DFT results

According to optB88-vdW, TiWGe [P-62m] ((11-20) plane strained biaxially by -0.5%) has an electronic DOS in a window of about ±0.2 eV centered on the Fermi energy of 0.863 states/eV per atom.